{"formula": "second transition state in the aqueous cleavage of the Ge-N bond of Ge(OH)3-NHGeH3 (a cluster model of germanium oxynitride) by H3PO4", "case": "3 further explicit waters, etchant at 1 mol/L, associative path; at this point: Ge-N breaks", "xc": "ωB97M-V/SMD//B3LYP-D4", "Wiberg bond index of the Ge–N bond to the leaving group": 0.10, "IAO-derived charge of the germanium center [e]": 1.78, "leaving N atom charge (IAO) [e]": -0.94}
{"formula": "the second intermediate in the aqueous cleavage of the Ge-N bond of Ge(OH)3-NHGeH3 (a cluster model of germanium oxynitride) by acid hydrolysis with H3O⁺", "case": "3 further explicit waters, etchant at 1 mol/L, associative path; at this point: adduct", "xc": "ωB97M-V/SMD//B3LYP-D4", "Wiberg bond index of the Ge–N bond to the leaving group": 0.48, "IAO-derived charge of the germanium center [e]": 1.70, "leaving N atom charge (IAO) [e]": -0.86}
{"formula": "intermediate in the aqueous cleavage of the Ge-N bond of Ge(OH)3-NHGe(OH)3 (a cluster model of the oxidised surface of a nitride of Ge) by H3PO4", "case": "3 further explicit waters, etchant at 1 mol/L, associative path; at this point: adduct", "xc": "ωB97M-V/SMD//B3LYP-D4", "Wiberg bond index of the Ge–N bond to the leaving group": 0.43, "IAO-derived charge of the germanium center [e]": 1.73, "leaving N atom charge (IAO) [e]": -0.89}
{"formula": "second transition state in the aqueous cleavage of the Ge-N bond of Ge(OH)3-NHGe(OH)3 (a cluster model of the oxidised surface of a nitride of Ge) by water", "case": "3 further explicit waters, in pure water, associative path; at this point: 2 H transfers", "xc": "ωB97M-V/SMD//B3LYP-D4", "Wiberg bond index of the Ge–N bond to the leaving group": 0.55, "IAO-derived charge of the germanium center [e]": 1.72, "leaving N atom charge (IAO) [e]": -0.89}
{"formula": "first transition state in the aqueous cleavage of the Ge-N bond of Ge(OH)3-NHGeH3 (a cluster model of germanium oxynitride) by OH⁻", "case": "3 further explicit waters, etchant at 1 mol/L, associative path; at this point: Ge-O forms and H transfer", "xc": "ωB97M-V/SMD//B3LYP-D4", "Wiberg bond index of the Ge–N bond to the leaving group": 0.78, "IAO-derived charge of the germanium center [e]": 1.66, "leaving N atom charge (IAO) [e]": -1.06, "Wiberg bond index (WBI) for the incipient Ge–O bond": 0.28}
{"formula": "the first intermediate in the aqueous cleavage of the Ge-N bond of Ge(OH)3-NH2 (a cluster model of the oxidised surface of a nitride of Ge) by HF2⁻", "case": "3 further explicit waters, etchant at 1 mol/L, associative path; at this point: adduct", "xc": "ωB97M-V/SMD//B3LYP-D4", "Wiberg bond index of the Ge–N bond to the leaving group": 0.46, "IAO-derived charge of the germanium center [e]": 1.74, "leaving N atom charge (IAO) [e]": -0.75, "bond order (Wiberg) of the new Ge–F linkage": 0.47}
{"formula": "first intermediate in the aqueous cleavage of the Ge-N bond of Ge(OH)3-NHGe(OH)3 (a cluster model of the oxidised surface of a nitride of Ge) by HF", "case": "3 further explicit waters, etchant at 1 mol/L, associative path; at this point: adduct", "xc": "ωB97M-V/SMD//B3LYP-D4", "Wiberg bond index of the Ge–N bond to the leaving group": 0.76, "IAO-derived charge of the germanium center [e]": 1.71, "leaving N atom charge (IAO) [e]": -1.09, "bond order (Wiberg) of the new Ge–F linkage": 0.43}